r2SCAN+rVV10 predicts that the ligand transfer F* + AlCl2(CH3) → Cl* + AlFCl(CH3), which hands Cl to a top Sn atom (originally bonded to 5 O and 1 F) on rutile-structured SnO2(110) after surface fluorination to 9.3 F/nm² (cell area 1.29 nm²) (remark: sensitive to the slab's thickness; the product has a lower form) has a length of the new Cl-Sn bond in the product of 2.31 Å.